Calculated properties

Q: What does r²SCAN-D4//PBE0-D3(BJ) give for the gas-phase reaction CrO2 → CrO + O (remark: not checked against measurements)?
A: The BDE at 298 K is 532.8 kJ/mol.

Q: What does HISS give for oxygen interstitial defect in amorphous In-Ga-Zn oxide of metal composition In:Ga:Zn = 3:2:1 (at a site where it rests at charge 0 as a peroxide ion, with O bonded to Ga at 1.93 Å, In at 2.28 Å, and O bonded to In at 2.25 Å) (remark: a learned potential made the glass; not checked against measurements, and a related check on crystals missed; a single hole may be bound too weakly; one site in one model; includes a lasting rearrangement of the glass; a lower form of another sort isn't counted)?
A: The U_eff is -1.92 eV.

Task: estimate the CCSD(T)//ωB97X-D3(BJ) result for gaseous imidazole.
Answer: vertical ionisation energy (VIE) 9.09 eV and adiabatic IE 8.78 eV

Q: What does a collision-limit estimate on r²SCAN-D4//PBE0-D3(BJ) with Lindemann falloff give for the gas-phase reaction Al(CH3)2Cp → Al(CH3)2 + Cp (remark: not checked against measurements)?
A: The upper bound on the rate constant as log10(k/s⁻¹), 300 °C, 100 Pa N2 is -9.4.